DFT results

[r2SCAN+rVV10] Cs2AgAlAs2 in Ibam, orthorhombic: DOS effective mass m_d* of the conduction band = 0.48 m_0, conduction band effective density of states N_c at 300 K = 8.4e+18 cm^-3, energy distance from the lowest conduction band to the next = 0.23 eV, effective mass of a hole (m*_h) = 0.81 m_0, effective hole mass for density of states calculations = 1.5 m_0, effective density of states in the valence band at 300 K = 4.8e+19 cm^-3
[DFT (r2SCAN)] CrAsS in Pca21, orthorhombic: magnitude of C_Q(As) = 277 MHz, highest pure quadrupole resonance frequency of arsenic = 139 MHz, electric field gradient (EFG) V_zz at sulfur nuclei = 10.3 ×10²¹ V/m², asymmetry parameter η of the S EFG tensor = 0.05, magnitude of C_Q(S) = 17.4 MHz, highest pure quadrupole resonance frequency of sulfur = 8.68 MHz
[DFT (r2SCAN)] Ba2PdAu in P21/m, monoclinic: absorptive part of the interband relative permittivity at 0.5 eV = 9.2, absorptive part of the interband relative permittivity at 0.75 eV = 8.7, absorptive part of the interband relative permittivity at 1 eV = 10, absorptive part of the interband relative permittivity at 1.25 eV = 11, absorptive part of the interband relative permittivity at 1.5 eV = 15, absorptive part of the interband relative permittivity at 2 eV = 12
[DFT (r2SCAN)] NbCo3Al2 in P4/mmm, tetragonal (remark: metallic, and in good metals electrons carry most of the heat): K/μ = 1.50, longitudinal sound velocity v_L = 6.51 km s⁻¹, S-wave velocity V_S = 3.86 km s⁻¹, average sound speed v_avg = 4.28 km s⁻¹, Debye temperature = 549 K, amorphous limit of the lattice thermal conductivity = 1.5 W/(m K)